Simulation summary

formula  system  functional  remark  infrared intensity lost (per cell, as that of one line of the same height) [km/mol]
Si0.5Ge0.5(100), with OH on each dimer's Si and H on its Ge, on alternate sides of the row  loss peak (mostly the O-H stretch of OH bonded to Si) in the infrared difference spectrum (after less before, reacting groups only, field normal to the surface, 20 cm-1 line width) of the step O-H* + SiMe3(NMe2) → O-SiMe3* + HNMe2, 1.2 nm² cell  r²SCAN+rVV10  not checked against measurements; one random arrangement of the alloy; the product may have lower forms  44